GFN1-xTB (tight binding) gives NbWMoS6 (P3m1, #156) (remark: doubtful: it relaxed to a cell whose proportions differ from the given one's by over 8%) a bulk modulus of 57 GPa.